{"compound": "InGaZnO₄ (amorphous, low density, 5.53 g/cm³)", "system": "Zn atom (bonded to 4 O at 1.91 to 2.05 Å), defect-free, quenched sample 1", "method": "r2SCAN", "remark": "such values missed their lab check; a learned potential made the glass", "zinc-67 quadrupolar coupling C_Q [MHz]": 17.2, "electric field gradient asymmetry parameter": 0.39}